DFT results

With PET-MAD-S 1.6 (machine-learned potential), we obtain for GaAlNP (Pmm2) (remark: without LO-TO splitting) a top zone-centre optical mode of 576 cm^-1.

Calculations on TiO₂ (P3₂21) (+0.8% (0001) biaxial strain) with GFN1-xTB (tight binding) yield a lowest optical-branch frequency at the BZ center (negative for an imaginary mode) of 43.82 cm^-1.

With PBE, we obtain for Fe₃Ni₃B₂ (P2₁) a net magnetization of 0.9 μB per atom.

With r2SCAN, we obtain for PbCaHf₂O₆ (P4/mmm) a volume of 14 Å³/atom.